DFT results

PBEsol+DMFT run on hafnium zirconium niobium nitride HfZrNbN2 [R3m, no. 160], B-for-N substitution (BN) (next to 3 Hf and 3 Zr), 12.5% B doping finished: largest persistent d-electron local moment in the paramagnet = 0.087 Bohr magnetons, highest instantaneous on-site magnetic moment of the d electrons = 1.687 Bohr magnetons
PBEsol run on TaMoRh3Co3 [P-6m2], neutral Co-on-Rh antisite, 24-atom cell (remark: doubtful) finished: net spin magnetization integrated over the cell = 2.546 Bohr magnetons
HSE06 run on Th3P4-type trihafnium tetranitride, Pd-for-Hf substitution (PdHf), 8.33% Pd doping (remark: doubtful: the cell isn't fully relaxed) finished: calculated widest band gap in the vicinity of the Fermi level = 0.555 eV, calculated E_gap (HOMO-LUMO) = 0.000 eV; vs observed: undoped Hf3N4 (cubic Th3P4 type, I-43d): band gap 1.8 eV (nearly direct; spectroscopy combined with theory, soft X-ray spectroscopy)
PBEsol+DMFT run on calcium copper oxide CaCu3O4 [Pm-3n, no. 223], neutral vacancy on the O sublattice (VO), periodic cell with 32 atoms finished: largest persistent d-electron local moment in the paramagnet = 0.790 Bohr magnetons, highest instantaneous on-site magnetic moment of the d electrons = 0.935 Bohr magnetons
r2SCAN run on Ag5Al3 [P-4m2], neutral Ag vacancy (site 3 of 4), 32-atom cell finished: average nearest-neighbor outward relaxation at the defect site = -0.060 angstrom, largest atomic shift in the host crystal = 0.131 angstrom
r2SCAN+SOC run on CoPdGe2Si2 [R3m], In substituting for Si (4-fold site), 1 in 8 finished: density of states within about 0.4 eV of the Fermi energy = 0.299 states/eV per atom
HSE03 run on Fe-Pt-Ni compound FePt2Ni [P4/mmm, no. 123], Ge-for-Fe substitution (GeFe), substitution level 1/8 finished: density of states within about 0.4 eV of the Fermi energy = 0.299 states/eV per atom, near-EF spin polarization = -31.26 %, net spin magnetization integrated over the cell = 38.77 Bohr magnetons, largest atomic spin magnetic moment = 3.716 Bohr magnetons
HSE06 run on Sc2HfB6 [P6/mmm], (10-10) surface, 9.4 Å film finished: workfunction = 3.8 eV